Computed values

crystal, symmetry, case, method, remark, result
SrAuAs, P6₃/mmc, biaxially strained by +3% in the (10-10) plane, RPBE, -, volume 27.7 Å³/atom
Fe2W, P63/mmc, -, r2SCAN, -, net magnetic moment 1.63 μB/atom
Sb₂Te₃, -, "isolated sheet, biaxially strained in plane by -3%", PBEsol, -, ionization energy 4.57 eV
CsLiNb₂O₆, P4/mmm, -, MACE-MPA-0 (machine-learned potential), -, bulk modulus 160 GPa
Ru₂MoSi₆, I4/mmm, -, SCAN, doubtful: it includes the strain energy of another functional's geometry, formation energy -0.30 eV/atom
HfZrTiO₆, P3m1, -, PBEsol, -, calculated smallest direct gap 2.111 eV
Ga2PSb, Ima2, -, PET-MAD-S 1.6 (machine-learned potential), -, volume 24.4 Å³/atom
PtCoNi₂Si₈, Cm, -, SevenNet-0 (machine-learned potential), -, bulk modulus 154 GPa
LuNi₂Si₂, I4/mmm, constrained to the ScNi₂Si₂ lattice, WC, -, calculated band gap 0.00 eV
Ga₅AlNAs₅, Pm, -, GFN1-xTB (tight binding), without LO-TO splitting, highest zone-center phonon frequency 387 cm-1
SnSi₄C₅, I-4m2, -, GFN1-xTB (tight binding), -, mean electron effective mass 0.44 m_e
TiZr₂N₃, P-3m1, -, TPSS, -, density of states within about 0.2 eV of the Fermi level 0.353 states/eV per atom
Ca4P2O, I4/mmm, +0.75% biaxial strain in the (110) plane, PET-OMAD-S (machine-learned potential), -, "energy relative to the unstrained cell 1.001 meV/atom; mean in-plane stress, positive in tension 0.989 GPa"
Ba₂FeSnO₆, Fm-3m, -, PBEsol, -, formation energy -2.11 eV/atom
Ga₃Al₃NP₅, Cm, "under uniaxial strain of +3% in the [010] direction, other dimensions fixed", PBE, -, mean distance to the nearest neighbour 2.250 Å; shortest distance from Ga to its first shell of neighbours 2.037 Å; longest distance from Ga to its first shell of neighbours 2.434 Å
Hf₃GeO₈, P-43m, biaxially strained by +1% in the (111) plane, HSE06@PBE, -, calculated band gap 6.17 eV
AsPO₅, Cc, -, HSE06@PBE, -, calculated smallest direct gap 4.768 eV
In₂GaAlO₆, R3, under 6 GPa pressure, RPBE, -, calculated band gap 2.52 eV
Ga₅AlN₆, P3m1, -, PET-OMAD-S+D3(BJ) (machine-learned potential), -, formation energy -0.83 eV/atom
Al₂AsBi, R3m, -, PET-OMAD-S (machine-learned potential), -, volume 27.1 Å³/atom
BaAl₂ZrO₆, P2₁/m, -, PBEsol, -, mean distance from the Zr site to its 4 nearest neighbours 2.016 Å
Re₃Co₅, Pmm2, -, MACE-MPA-0 (machine-learned potential), -, shear modulus (Hill average) 100.4 GPa; Young's modulus (Hill average) 266.6 GPa
GaAlSb₂, P3m1, uniaxially strained by +0.75% along [11-20], PBE0@PBE, -, calculated smallest direct gap 1.513 eV
SnSiO4, Cmmm, +2% biaxial strain in the (001) plane, SevenNet-0 (machine-learned potential), -, volume 10.5 Å³/atom
PtSiCSn, P3m1, under 9 GPa pressure, PBE, -, change in volume -6.803 %
AuLi₂Cl₃, Cmcm, -, SevenNet-0 (machine-learned potential), without LO-TO splitting, highest zone-center phonon frequency 360 cm-1
HfZrCN, R3m, -, CHGNet 0.3.0 (machine-learned potential), -, volume 12.4 Å³/atom
BiIn2GaSe6, R3, -, PBE, -, density 6.067 g/cm³; mean distance to the nearest neighbour 2.688 Å; lattice constant a 7.011 Å; lattice constant c 18.94 Å; mean distance from the Se site to its first shell of neighbours 2.778 Å
CaIn₂, Fd-3m, -, PBEsol, -, density of states within about 0.2 eV of the Fermi level 0.505 states/eV per atom
CdAl₂SnO₆, P-6m2, -, MACE-MPA-0 (machine-learned potential), without LO-TO splitting, highest zone-center phonon frequency 705 cm-1
ZnIn₂Se₄, Aem2, "+2.4% biaxial strain in (001), no Poisson relaxation", SCAN, -, hole mass (harmonic mean over directions) 0.366 m_e
DyNi2Si2, I4/mmm, -, PBEsol, -, calculated band gap 0.00 eV